First-principles data

compound & symmetry & theory & E_f [eV/atom] \\
\hline
C₇H₇LiO₄ & P2₁/c, #14 & r2SCAN+rVV10 & -0.6 \\